Calculated properties

## gallium phosphide, vacancy–nitrogen complex (V<sub>Ga</sub>–N<sub>P</sub>), charge -1, spin 1, about C3v symmetry, nucleus: P with 3 Ga at 2.34 to 2.36 Å, with the most spin, mean of 3 alike
r2SCAN on HSE06 geometries results
remark: the isotropic part lacks core polarization
isotropic ³¹P hyperfine coupling constant: 270 MHz
³¹P anisotropic hyperfine coupling constant b (A∥ = a + 2b): 71.8 MHz